DFT results

Formula & Theory & Remark & 0 K thermochemical limit for the reaction [eV] \\
\hline
gas-phase dissociative electron attachment e⁻ + HfBr(NMe2)2 → HfBr(NMe2)⁻ + NMe2 & PBE0-D3(BJ)//ωB97X-D3(BJ) & not checked against measurements & 3.25 \\
the gas-phase dissociative ionization e⁻ + Al(NEt2) → Al + NEt2⁺ (rearranged) + 2 e⁻ & ωB97M-V//ωB97X-D3(BJ) & not checked against measurements & 8.83 \\